An O atom (bonded to 1 In and 2 Ga; 3.09 Å from the defect) at an O vacancy (charge +2; the missing O was bonded to 2 In and 1 Ga; nearest metals In at 1.6 Å, Ga at 2.6 Å, In at 2.6 Å, Ga at 3.1 Å and Ga at 3.6 Å) in amorphous In-Ga oxide (In:Ga = 1:2) was studied in HSE06 on r2SCAN geometries (remark: such values missed their lab check; a learned potential made the glass; includes a lasting rearrangement of the glass), where its quadrupole coupling C_Q of ¹⁷O equals 6.43 MHz.

antipolar o-HfO₂ (Pbca) with 12.5% Sc cation substitution compensated by 3.12% vacancies on the O sublattice (epitaxially strained to the (111) plane of the polar phase at +2% biaxial strain, in its own lowest-energy orientation, single Hf₂₈Sc₄O₆₂ SQS) was studied in LDA (remark: not checked against measurements), where its shortest edge of the pseudocubic cell equals 5.027 Å, its middle edge of the pseudocubic cell equals 5.036 Å and its longest edge of the pseudocubic cell equals 5.200 Å.

the cleavage of the Si-H bond in SiH₂(OH)-H by aqueous F⁻ (3 additional explicit water molecules, 1 M etchant, associative mechanism) was studied in LC-ωPBE-D3(BJ)/SMD//B3LYP-D4 (remark: this method missed its lab check; the change with temperature is unreliable), where its log10 of the Eyring rate per bond in s⁻¹ (80 °C, 1 mol/L of etchant) equals -3.1.

SiH₃N(CH₃)₂ on δ-Ni₂Si(100) in the b < a < c setting, Ni-terminated, precovered with PF₃ (2.9 nm⁻²) (lateral cell area: 1.05 nm²) was studied in rev-vdW-DF2 (remark: the layer rearranges into a higher form than its reference, and a lower one may exist; an adsorbed state may be short-lived; it may split as it lands), where its shortest bond from adsorbate N to surface Ni equals 2.11 Å, its shortest bond from adsorbate Si to surface Ni equals 2.22 Å, its shortest bond from adsorbate Si to surface Si equals 2.90 Å, its shortest bond from adsorbate H to surface Ni equals 1.55 Å, its C-N bond length within the adsorbate equals 1.49 Å and its N-Si bond length within the adsorbate equals 1.85 Å.

Within r2SCAN, O vacancy decorated with 2 F atoms near the amorphous HfO₂/amorphous Al₂O₃ interface (0.1 Å into the a-Al₂O₃ from interface 1) (remark: one site in one model; includes a wider rearrangement of the stack; its depth differs with its charge; not checked against measurements) is found to have a binding energy (positive if bound) relative to 2 separate atoms of interstitial F 5.2 Å into the amorphous HfO2 (Fermi level at the CBM of amorphous HfO2) of -0.48 eV.

An O atom (bonded to 3 In and 1 Ga at 2.01 to 2.38 Å) in amorphous In-Ga-Zn oxide (In:Ga:Zn = 10:1:1) (defect-free, quenched sample 7) was studied in LAK on r2SCAN geometries (remark: such values missed their lab check; a learned potential made the glass), where its quadrupole coupling C_Q of ¹⁷O equals -2.55 MHz.

A surface Mo atom (bonded to 10 Mo, and to F and Si of the adsorbate; level with the adsorbate-free surface's top heavy atom) beside intact adsorbed SiF2 on pristine Mo(110) (adsorbate coverage of 0.89 per nm²) was studied in PBEsol ΔSCF on r2SCAN+rVV10 geometries (remark: its lab check passed, but had no case like this), where its core-level Mo 3d5/2 binding energy (from the Fermi level, calibrated to one measured line) equals 227.79 eV and its core-level Mo 3d5/2 binding-energy shift (relative to the substrate's own line) equals -0.11 eV.

Within r2SCAN+rVV10 on rescaled r2SCAN geometries, a Br interstitial defect in cubic W (Pm3̄n, no. 223) (energetically preferred site, Br with 5 neighboring W, referenced to Br₂ gas) (remark: not checked against measurements) is found to have a solution energy (without zero-point energy) of 9.07 eV and a solution energy (with zero-point energy from r2SCAN) of 9.12 eV.

NH₃ adlayer on the Al-terminated NiAl (100) facet (lateral cell area: 1.0 nm²) was studied in optB88-vdW//rev-vdW-DF2 (remark: not checked against measurements), where its mean adsorption energy per adsorbate (negative if bound) (7.0 per nm²) equals -0.89 eV and its mean adsorption energy per adsorbate (negative if bound) (8.0 per nm²) equals -0.77 eV.

Within PBEsol, Cl at the coincidence interface of Cu(111) with O-terminated α-Al2O3(0001) (one solute atom per 0.72 nm², matched at 13:4 surface cells, rotated by 13.9°, Al2O3 strained by -4.2% and -4.2%) (remark: not checked against measurements; an idealized interface, with no sites tried inside the Al2O3) is found to have a segregation energy from a substitutional site in bulk Cu (negative if bound) (most stable site) of -0.62 eV.

a lone Hf adatom at a square-microfaceted A step on Pd(111) was studied in transition-state theory on r2SCAN+rVV10 with PBEsol's prefactor (remark: this method missed its lab check on barriers; the adatom is metastable, as it's lower once it enters or rearranges the surface; the slab's magnetism may be an artefact), where its rate per path of hopping along the step's foot (25 °C) equals 97 s⁻¹, its rate per path of hopping along the step's foot (100 °C) equals 12000 s⁻¹, its rate per path of hopping along the step's foot (250 °C) equals 3e+06 s⁻¹ and its rate per path of hopping along the step's foot (400 °C) equals 6.4e+07 s⁻¹.

Within r2SCAN, a Ga atom (bonded to 4 O; 3.32 Å from the defect) at interstitial H (charge -1; as H on metal; nearest metals In at 1.9 Å, In at 1.9 Å, Zn at 2.3 Å, In at 2.7 Å and Ga at 3.3 Å) in amorphous In-Ga-Zn oxide (In:Ga:Zn = 3:2:1) (remark: such values missed their lab check; a learned potential made the glass; usually not the lowest form at this charge; the sign means little, as η is near 1) is found to have a quadrupole coupling C_Q of ⁷¹Ga of 16.3 MHz and a field-gradient asymmetry η of 0.91.

An O atom (bonded to 1 In, 1 Ga and 2 Zn at 1.88 to 2.23 Å) in amorphous In-Ga-Zn oxide (In:Ga:Zn = 2:1:2) (defect-free, quenched sample 5) was studied in r2SCAN with semicore states (remark: such values missed their lab check; a learned potential made the glass), where its quadrupole coupling C_Q of ¹⁷O equals -2.33 MHz.

The band of the C-H stretch of CH3 bonded to Al and Ru (one mode per cell) at the reacting site after the step AlMe3 → AlMe2* + Me* on bare Ru(0001) (1.0 nm² cell) was studied in r2SCAN+rVV10 (remark: not checked against measurements; the product may have lower forms), where its infrared intensity (per cell, field normal to the surface) equals 6.7 km/mol.

Within HSE06, the complex formed by a Si vacancy and an O interstitial defect in 4H-SiC (Si k-site, spin moment 1 μB at q = -1, 0 μB at q = -2, not the ground-state structure at q = -1 but a metastable one) (remark: the same atoms are lower as another defect) is found to have a transition level above valence band (-1/-2) of 2.59 eV and a transition level below conduction band (-1/-2) of 0.55 eV.

Within r2SCAN+rVV10, a gain peak (mostly the umbrella of CH3 bonded to C; the higher in wavenumber of 2 such) in the infrared difference spectrum (after less before, reacting groups only, field normal to the surface, 20 cm-1 line width) of the step O-HfCl3* + tBuOH → O-HfCl2(OtBu)* + HCl (earlier: HfCl4 binds at O-H and loses Cl as HCl) on alpha-cristobalite SiO₂ (101) surface carrying 4.9 × 10¹⁴ single silanols/cm² (A_cell = 1.6 nm²) (remark: not checked against measurements; the product may have lower forms) is found to have an infrared intensity gained (per cell, as that of one line of the same height) of 3.8 km/mol.

an adsorbed rhodium cluster of 4 atoms on clean IrO₂(110) (lowest-lying isomer found, unreacted with the support) was studied in PBEsol (remark: the same calculation in r2SCAN+rVV10 missed its lab check; may include a change of the surface itself; the thin slab distorts), where its binding energy per atom against isolated adatoms (positive if bound) equals 1.07 eV, its energy to detach one atom as an isolated adatom equals 2.03 eV, its energy per atom relative to the bulk metal equals 1.33 eV, its binding energy per atom against free atoms (positive if bound) equals 5.35 eV and its energy to split into adsorbed clusters of 2 and 2 atoms equals 1.35 eV.

Within PBE0-D3(BJ) on r2SCAN+rVV10 geometries, the reaction Si-H + HBr → Si-Br + H2 of one molecule with one Si-H bond in silicon-rich hydrogenated amorphous silicon nitride (SiN:H) with 13% H (modelled as Si52N56H16) (at one 1.48 Å bond picked for a low transition state, with the attacked Si bonded to 1 H and 3 N, and the leaving H to 1 Si) (remark: the glass is a bond-switching model) is found to have a computed gap of the cell at Γ (before the molecule comes) of 4.08 eV, a computed gap of the cell at Γ (with the molecule beside it, before it reacts) of 4.08 eV, a computed gap of the cell at Γ (at the transition state) of 4.00 eV and a computed gap of the cell at Γ (in the product) of 4.05 eV.

Within r2SCAN, an extra Fe atom in fluorosilicate glass (SiOF) with 7% F (q = 0, average of the lowest-energy sites of the cells) (remark: the glass is a bond-switching model) is found to have a Bader charge of Fe of 1.07 e and a net spin moment of 4 μB.

Within LAK with a full core hole on r2SCAN geometries, an O atom (of a hydroxyl; neighbours Zn at 2.02 Å (which has 4 O), Zn at 2.08 Å (4 O), In at 2.46 Å (5 O); H at 0.989 Å; 0.99 Å from the defect) at interstitial H (charge +1; as a hydroxyl; nearest metals Zn at 2.2 Å, Zn at 2.4 Å, Ga at 2.4 Å, In at 2.7 Å and Zn at 2.8 Å) in amorphous In-Ga-Zn-O (In:Ga:Zn = 1:3:6) (broadening = 1 eV, energy calibrated to expt. ZnO peak) (remark: such values missed their lab check; a learned potential made the glass) is found to have an onset of the O K-edge absorption (where the cross-section reaches 0.25 Mb) of 533.27 eV, a centroid of the O K-edge absorption (over 528 to 548 eV) of 539.27 eV, a peak energy of the O K-edge absorption (1st of 3 peaks) of 537.6 eV, a peak energy of the O K-edge absorption (2nd of 3 peaks) of 539.1 eV and a peak energy of the O K-edge absorption (3rd of 3 peaks) of 547.2 eV.

Within r2SCAN+rVV10 with HSE06 band edges + a hydrogenic model with r2SCAN's band mass, Sc on Ge's site in Ge4SeS3 (P-1) (an ordered alloy, on the 2i site with 3 S neighbours at a mean 2.44 Å, in the growth that favours it most, with chemical potentials relative to the elements of -4.65 eV for Sc and 0 eV for Ge) (remark: not checked against measurements) is found to have a formation energy with Fermi level at valence band top (charge 0) of 2.44 eV.

The recoil ejection of Br from the surface of aminated monoclinic HfO2(001), with 3.8 bridging NH2 and 3.8 bridging OH per nm², then modified (NH2 replaced by Br: 0.9 per nm²) (Br atom 0.19 Å below the topmost atom, with 1 Br-Hf bond to the surface, recoil along the outward surface normal, 1.06 nm² cell, 0 K) was studied in PBEsol on r2SCAN geometries (remark: not checked against measurements), where its frozen-atom removal energy (to take neutral Br far away with every atom frozen) equals 5.10 eV.

a single O adatom on Au(100) was studied in r2SCAN+rVV10, where its distance to the nearest Au atom (at the easiest hop's saddle) equals 2.05 Å, its height above the clean surface's outermost atom (at the easiest hop's saddle) equals 1.16 Å, its Bader charge (at the easiest hop's saddle) equals -0.80 e and its magnitude of its Hirshfeld spin moment (at the easiest hop's saddle) equals 0.00 μB.

an extra Ca atom in amorphous TiO2 (charge +2, Fermi level at mid-gap, mean over cells' lowest sites) was studied in r2SCAN+rVV10 on r2SCAN geometries (remark: not checked against measurements; a learned potential made the glass), where its solution energy (against bulk Ca) equals -6.95 eV and its solution energy (against a free Ca atom) equals -9.19 eV.

Within r2SCAN+rVV10, the reaction Se-Se + H2O → Se-OH + H-Se of one molecule with one Se-Se bond in amorphous As2Se3 (at one 2.36 Å bond picked for a low product, with the attacked Se bonded to 1 Se and 1 As, and the leaving Se to 1 Se and 1 As at an angle of 108° to the bond, in the product) (remark: a learned potential made the glass) is found to have a Bader charge of the attacked Se of 0.28 e, a Bader charge of the leaving Se of -0.10 e, a Bader charge of the molecule's O of -1.09 e and a Bader charge of the transferred H of -0.03 e.

A Zn atom (bonded to 4 O; 2.40 Å from the defect) at an O vacancy (charge +2; the missing O was bonded to 1 Ga and 3 Zn; nearest metals Ga at 2.1 Å, Zn at 2.4 Å, Zn at 2.4 Å, Zn at 2.6 Å and Zn at 3.3 Å) in a-Ga-Zn-O (cation ratio Ga:Zn = 1:2) was studied in r2SCAN (remark: not checked against measurements; a learned potential made the glass; includes a lasting rearrangement of the glass; without the cell's charged background, about 0.2 eV higher per unit of positive charge; with the core hole its sign may differ), where its initial-state Zn 1s binding-energy shift (relative to its element's mean in the defect-free film) equals -0.32 eV and its initial-state Zn 1s binding-energy shift (relative to the same atom without the defect) equals -0.65 eV.

the reaction PtO(cod)* → PtO* + cod* on Pt(111) (cod: 1,5-cyclooctadiene) was studied in rev-vdW-DF2 (remark: this method puts whole depositions too far uphill), where its reaction energy (each species adsorbed separately) equals 0.55 eV.

Within rev-vdW-DF2, an ordered monolayer of the amine C18H39N (R-NH2 → RNH2*, R = octadecyl) on adsorbate-free AlN(101̄0) (remark: not checked against measurements; a small difference, which magnifies errors; at one density or more, protons moved, so the layer isn't quite the equation's product) is found to have a reaction energy per added molecule (on going from 2.59 to 3.24 per nm², negative if favourable) of -3.7 eV and a reaction energy per added molecule (on going from 3.24 to 4.32 per nm², negative if favourable) of -3.7 eV.

Within r2SCAN, vacancy-mediated Li diffusion in hexagonal HfB₂ (P6/mmm, no. 191) (Hf-site substitutional–vacancy pair, vacancy also on the Hf site) is found to have a Bader charge of Li (in the lowest state) of 0.88 e, a magnetic moment of Li (in the lowest state) of 0 μB, a relaxation volume (in the lowest state) of -4.8 Å³, a shortest Li-B distance (in the lowest state) of 2.48 Å and a shortest Li-Hf distance (in the lowest state) of 3.11 Å.

I in place of one Si atom 2.6 Å below the Si/Ti-terminated Ti5Si3(0001) surface was studied in rev-vdW-DF2 (remark: this method missed its lab check on pure metals), where its substitution energy (I taken from gaseous HI minus ½ H2, Si returned to solid Si) equals 2.16 eV.

interstitial H in amorphous In-Ga-Zn-O with an In:Ga:Zn atomic ratio of 2:2:1 (structure 5, 168 atoms per cell, EF = EC, μ = ½E(H₂)) was studied in HISS (remark: a learned potential made the glass; not checked against measurements), where its formation energy at the most stable site (charge -1, as a hydroxyl beside two trapped electrons) equals 0.02 eV.

Within r2SCAN+rVV10 on rescaled rev-vdW-DF2 geometries, Ti(0001) with one Ti atom 2.2 Å below the surface replaced by Ni (remark: the same calculation in rev-vdW-DF2 missed its lab check on pure metals; magnetic, but relaxed without spin) is found to have a substitution energy (Ni taken from ferromagnetic solid Ni, Ti returned to solid Ti) of -0.15 eV and a segregation energy (from the like site 4.5 Å deep, negative if this site is favored) of -0.10 eV.